First-principles data

crystal	system	theory	remark	pseudocubic short-axis length [Å]	b_pc (a_pc ≤ b_pc ≤ c_pc) [Å]	max(a_pc, b_pc, c_pc) [Å]
Hf0.5Zr0.5O2 (T phase, P42/nmc symmetry)	coherent with the (111) plane of the polar phase at -2% biaxial strain, in its own most stable orientation, one SQS supercell (Hf16Zr16O64)	r²SCAN+rVV10	not checked against measurements; the tetragonal cell is distorted, and is tetragonal only on average	5.112	5.115	5.263